According to hybrid DFT (HSE06), the Mg₃Y₄Bi(112̄0) surface (space group R3̄m, rhombohedral) (10.6 Å film) (remark: doubtful: it includes the strain energy of another functional's geometry) has a surface energy of 0.87 J/m². According to DFT (PBEsol), the Li₃Tl₂Br₅(010) surface (space group C2/m, monoclinic) (6.3 Å film) has a surface energy of 0.22 J/m². At the DFT (PBEsol) level, the (001) surface of LaFeSi2 (space group Cmcm) (4.0 Å film) shows a surface energy of 1.63 J/m². According to hybrid DFT (HSE06), the (100) surface of Hf4Rh3Zn (space group I4/mmm) (4.6 Å film) (remark: doubtful: it includes the strain energy of another functional's geometry) has a surface energy of 1.57 J/m². According to DFT-LDA, the RuPtNi₂Al₂(110) surface (space group P4mm, tetragonal) (5.9 Å film) (remark: doubtful: it includes the strain energy of another functional's geometry) has a surface energy of 2.45 J/m². According to HISS+SOC, the TaNiP(010) surface (space group Pnma, orthorhombic) (3.6 Å film) (remark: doubtful: it includes the strain energy of another functional's geometry) has a surface energy of 2.35 J/m². At the EAM (force field) level, the CoPd₄Ni₃(112̄0) surface (space group P3m1, trigonal) (5.3 Å film) shows a surface energy of 1.78 J/m². According to DFT-LDA, the IrPd₃(100) surface (space group I4/mmm, tetragonal) (7.8 Å film) (remark: doubtful: it includes the strain energy of another functional's geometry) has a surface energy of 2.36 J/m². At the DFT (PBEsol) level, the (010) surface of V2Se3 (space group P21/m) (9.8 Å film) shows a surface energy of 0.91 J/m². At the AM05 level, the BaZn₂(110) surface (space group Imma, orthorhombic) (4.2 Å film) (remark: doubtful: it includes the strain energy of another functional's geometry) shows a surface energy of 0.96 J/m². At the SevenNet-l3i5 (machine-learned potential) level, the (010) surface of Y2Rh2In (space group Immm) (8.7 Å film) shows a surface energy of 1.28 J/m². According to hybrid DFT (HSE06), the Mg₆La₂Ge₃(101̄0) surface (space group P6̄2m, hexagonal) (21.3 Å film) (remark: doubtful: it includes the strain energy of another functional's geometry) has a surface energy of 1.00 J/m². At the DFT-LDA level, the (11-20) surface of Sc2SiSe (space group R-3m) (3.8 Å film) (remark: doubtful: it includes the strain energy of another functional's geometry) shows a surface energy of 1.30 J/m². According to DFT-LDA, the BaMgAuGa₂(100) surface (space group Imm2, orthorhombic) (8.9 Å film) (remark: doubtful: it includes the strain energy of another functional's geometry) has a surface energy of 0.95 J/m². According to SOGGA, the UFeSi(010) surface (space group Pnma, orthorhombic) (3.8 Å film) (remark: doubtful: it includes the strain energy of another functional's geometry) has a surface energy of 2.14 J/m². According to hybrid DFT (HSE06), the (100) surface of GaTaO4 (space group C2/m) (18.0 Å film) has a surface energy of 1.82 J/m². At the r2SCAN+D3(BJ) level, the LiInSi₂O₆(001) surface (space group C2/c, monoclinic) (10.1 Å film) shows a surface energy of 1.62 J/m². At the DFT (PBEsol) level, the Ni₂CuAl₂(112̄0) surface (space group R3m, rhombohedral) (6.7 Å film) shows a surface energy of 1.79 J/m². According to DFT (r2SCAN), the La₃ZnIn₂(112̄0) surface (space group P3̄m1, trigonal) (8.1 Å film) has a surface energy of 0.83 J/m². At the PET-OMat-S (machine-learned potential) level, the (100) surface of PrRu2P2 (space group I4/mmm) (6.0 Å film) shows a surface energy of 1.62 J/m². At the PET-MAD-S 1.6+D3(BJ) (machine-learned potential) level, the KClF₂(112̄0) surface (space group R3̄m, rhombohedral) (6.5 Å film) shows a surface energy of 0.24 J/m². According to MS-PBEl, the 4H hexagonal Ag(101̄1) surface (6.6 Å film) (remark: doubtful: it includes the strain energy of another functional's geometry) has a surface energy of 0.89 J/m². As measured, Ag (Fm-3m) has a mean surface energy of 1.12 J/m² (solid at melting point). According to PET-OMAD-S (machine-learned potential), the BaCu₂Al(112̄0) surface (space group R3̄m, rhombohedral) (12.8 Å film) has a surface energy of 0.87 J/m². At the DFT (r2SCAN) level, the BaPtBi(112̄0) surface (space group P6₃/mmc, hexagonal) (7.0 Å film) shows a surface energy of 0.76 J/m². At the BLYP level, the Ti₂Cr(101) surface (space group I4/mmm, tetragonal) (14.5 Å film) (remark: doubtful: it includes the strain energy of another functional's geometry) shows a surface energy of 1.73 J/m². At the DFT (r2SCAN) level, the Mo₂VO₆(001) surface (space group P4₂/mnm, tetragonal) (12.5 Å film) (remark: doubtful: the cell's symmetry or starting geometry may have kept it from a lower structure) shows a surface energy of 1.51 J/m². At the PET-OMAD-S (machine-learned potential) level, the Zr₂NbRh(110) surface (space group P4/mmm, tetragonal) (4.7 Å film) shows a surface energy of 1.55 J/m². According to DFT (r2SCAN), the PuSbTe(100) surface (space group P4/nmm, tetragonal) (6.4 Å film) (remark: doubtful: it includes the strain energy of another functional's geometry) has a surface energy of 0.88 J/m². According to PET-OMat-S (machine-learned potential), the CaCo₂Sn₂(100) surface (space group I4/mmm, tetragonal) (8.3 Å film) has a surface energy of 0.82 J/m². According to DFT (r2SCAN), the SrPdP(112̄0) surface (space group P6̄m2, hexagonal) (10.2 Å film) has a surface energy of 1.12 J/m². At the r2SCAN+SOC level, the PtCu(001) surface (space group I4₁/amd, tetragonal) (15.2 Å film) shows a surface energy of 2.01 J/m². At the DFT (r2SCAN) level, the BaAgSn(100) surface (space group P4/nmm, tetragonal) (12.2 Å film) shows a surface energy of 0.59 J/m².